## Rb2NaAuO (space group P4/mmm, tetragonal)
SevenNet-l3i5 (machine-learned potential) results
bulk modulus B0: 17 GPa

## Fe2Pt4CuNi (space group Pmma, orthorhombic), 2:2 superlattice
GGA-PBEsol results
net magnetic moment μ: 1.10 Bohr magnetons per atom

## ScInB2O6 (space group R-3), 1 + 1 superlattice
MACE-MPA-0 (machine-learned potential) results
mean atomic volume: 10.6 Å³ per atom

## Li2HfTa (space group Pmm2, orthorhombic)
GGA-PBE results
electronic density of states near the Fermi level (within about 0.4 eV): 0.658 states/eV per atom

## Bi2Se2Te, nanosheet
LAK results
conduction band minimum below the vacuum level: 4.42 eV

## ZrTiTa2W2 (space group Pmma, orthorhombic), 1:1 superlattice
GGA-PBEsol results
ΔEf: 0.15 eV per atom

## Ta2MoWCN (space group P2/m, monoclinic), 2:2 superlattice
PET-MAD-S 1.6 (machine-learned potential) results
ΔEf: -0.51 eV per atom

## MoSTe, nanosheet, bilayer, one layer rotated by 180°, S at the hollow site
HSEsol results
remark: doubtful
conduction band minimum below the vacuum level: 3.29 eV

## GaAlNAs (space group P3m1, trigonal)
WC results
electronic density of states near the Fermi level (within about 0.4 eV): 0.146 states/eV per atom

## Nb2AsP (space group Imm2, orthorhombic)
MACE-MPA-0 (machine-learned potential) results
ΔEf: -0.81 eV per atom

## WTe2 (tungsten ditelluride), nanosheet, bilayer, one layer rotated by 180°, Te at the hollow site
HSE06@PBE results
remark: doubtful: the step to a band edge, which was taken from another method's bands, may not hold here
calculated energy gap: 1.57 eV

## SnBiSbTe4, nanosheet
HSEsol results
remark: doubtful
valence band maximum below the vacuum level: 5.30 eV